First-principles data

r²SCAN+SOC predicts that BiLa₂Se₆Tl₃ (C2/m) has a SOC-induced valence-band spin splitting of 0.00 meV, a k-linear spin-splitting coefficient of the valence band of 0.00 eV Å, a spin splitting ΔCB of 0.00 meV and a spin-splitting coefficient α for conduction electrons of 0.00 eV Å.

r²SCAN+SOC gives Ag₂MgSe₄Ti (I4̄) a SOC-induced valence-band spin splitting of 29 meV and a spin splitting ΔCB of 0.00 meV.

r²SCAN+SOC predicts that Li₇O₆Sb (R3) has a SOC-induced valence-band spin splitting of 2 meV and a spin splitting ΔCB of 0.00 meV.

r²SCAN+SOC gives NaO₇Rb₃V₂ (C2/m) a SOC-induced valence-band spin splitting of 0.00 meV, a k-linear spin-splitting coefficient of the valence band of 0.00 eV Å, a spin splitting ΔCB of 0.00 meV and a spin-splitting coefficient α for conduction electrons of 0.00 eV Å.

r²SCAN+SOC gives As₂O₈RbTa (C2/m) a SOC-induced valence-band spin splitting of 0.00 meV, a k-linear spin-splitting coefficient of the valence band of 0.00 eV Å, a spin splitting ΔCB of 0.00 meV and a spin-splitting coefficient α for conduction electrons of 0.00 eV Å.

r²SCAN+SOC gives CaPbGa4O8 (Imm2) a SOC-induced valence-band spin splitting of 0.00 meV, a k-linear spin-splitting coefficient of the valence band of 0.06 eV Å and a spin splitting ΔCB of 230 meV.

r²SCAN+SOC predicts that AlBa₃ClSe₄ (Pnma) has a SOC-induced valence-band spin splitting of 0.00 meV, a k-linear spin-splitting coefficient of the valence band of 0.00 eV Å, a spin splitting ΔCB of 0.00 meV and a spin-splitting coefficient α for conduction electrons of 0.00 eV Å.

r²SCAN+SOC gives AgCs₄CuP₂ (C2/m) a SOC-induced valence-band spin splitting of 0.00 meV, a k-linear spin-splitting coefficient of the valence band of 0.00 eV Å, a spin splitting ΔCB of 0.00 meV and a spin-splitting coefficient α for conduction electrons of 0.00 eV Å.